bare monoclinic-phase ZrO2 (-111) substrate, surface Zr atom (bonded to 6 O, and to N of the adsorbate; 1.1 Å below the adsorbate-free surface's top heavy atom) beside intact adsorbed NH3, θ = 0.75 nm⁻² by r²SCAN on r²SCAN+rVV10 geometries -> Bader charge of Zr (ground state) 2.65 e, Bader charge of Zr (with the core hole, counting its charge) 2.69 e